Simulation summary

* electron-induced ion-pair dissociation of gaseous CuCl(C2H4) into C2H4⁺ and CuCl⁻: B2GP-PLYP-D3(BJ)//ωB97X-D3(BJ) (remark: not checked against measurements) thermochemical reaction threshold ΔE(0 K) 10.71 eV
* elementary step *H2O + *I → *HI + *OH on the Si-terminated (011) surface of PtSi (b < a < c setting): rev-vdW-DF2 (remark: not checked against measurements) reaction energy relative to isolated adsorbed species, without coadsorbate interactions 0.38 eV
* bare Cu(111), (diisopropylamino)silane adsorbed on a full inhibitor layer of aniline (bound by aniline → C6H6N* + ½ H2; 5.4 per nm²), less one molecule per cell,, 1.48 nm² cell: r2SCAN+rVV10 minimum molecule–inhibitor H–H distance 2.11 Å, vertical position of the precursor's Si atom relative to the topmost non-hydrogen atom of the unperturbed layer, positive above 5.6 Å, net Bader charge of the adsorbed molecule -0.01 e
* amorphous Si3N4 with 4.3 NH2 and 4.3 NH per nm², F atom (bonded to Si of the surface; accepting an H bond from F) of reacted NF3 (split into N2 (with N from the slab, with no bond to the surface), 2 × F (on Si) and HF (with H from the slab, with no bond to the surface)), coverage 0.86 per nm²: r2SCAN ΔSCF on r2SCAN+rVV10 geometries (remark: not checked against measurements; one small patch, and a learned potential made the glass; the surface is metastable, as it has a lower form; other products may be lower) F 1s binding energy minus that of F bonded to N in gaseous NF3 -5.69 eV, F 1s CLS in the initial-state approximation, relative to F bonded to N in isolated NF3 molecules -4.15 eV, F 1s final-state shift (screening part only) vs. N-bonded F in NF3(g) -1.54 eV
* NiAl (Pm-3m), free-standing 1.21 nm thick (110) film, 6 atomic layers, with 8.6 N atoms/nm² adsorbed in an ordered layer on the top face: RPBE on rescaled r2SCAN geometries (remark: not checked against measurements) adsorption energy per N atom relative to ½ N2 (negative = bound, no ZPE) 0.65 eV
* the aqueous reaction H9FN6Si4 (SMILES F[Si]12N[SiH]3N[SiH](N[SiH](N3)N1)N2) + H2O → H11FN6OSi4 (SMILES N[SiH]1N[SiH]2N[SiH](N1)N[Si](O)(F)N2), undissociated molecules at 1 mol/L in pure water, no explicit solvent: ωB97M-V/SMD//B3LYP-D4 (remark: checked against only a few measurements) reaction free energy at 25 °C -88.1 kJ/mol, ΔrE (electronic) -118.8 kJ/mol
* pair of neutral S and Au atoms in vacuum, lowest electronic state found, head-on collision, by centre-of-mass energy: scalar-relativistic MP2 (remark: not checked against measurements) classical turning point at 1000 eV 0.599 Å
* gas-phase dissociation Mo(CO)4(NMe3) → Mo(CO)3(NMe3) + CO: ωB97M-V//ωB97X-D3(BJ) (remark: not checked against measurements) dissociation energy at 0 K 1.43 eV